Task: estimate the GAM result for AuCdGaTe3 (gold cadmium gallium telluride) (Cm, monoclinic).
Answer: energy of formation -0.27 eV/atom

Q: What does r²SCAN give for BeMn4Se2Te3 (Cm) (remark: not the ground state)?
A: The energy of formation is -0.65 eV/atom.

Q: What does r2SCAN+D3(BJ) give for Al3 As1 B1 P3 (P3m1, trigonal)?
A: The energy of formation is -0.39 eV/atom.

Q: What does r²SCAN give for CsNdO2 (R-3m)?
A: The energy of formation is -2.79 eV/atom.